At the r²SCAN+rVV10 level, Sn5Te6 (No. 166) shows a N(EF) of 0.42 per eV per atom.
At the r²SCAN level, Ca2Au3Sn (Fmmm) shows a N(EF) of 0.28 per eV per atom.
According to r²SCAN+rVV10, KNbH2Cl8 (P-1) has a K 3p orbital occupancy per atom of 6.0, a normalized first moment of the occupied K 3p projected density of states about the VBM of -11.24 eV, a Nb 4d orbital occupancy per atom of 3.4, a H 1s orbital occupancy per atom of 0.4, a normalized first moment of the occupied H 1s projected density of states about the VBM of -4.72 eV and a Cl 3p orbital occupancy per atom of 5.4.
At the r²SCAN level, Ga3Pd4CaSr2 (No. 115) shows a CIELAB lightness of 79, a CIELAB a* of 2, a b* value of 12 and a colour coordinate C* (CIELAB) of 12.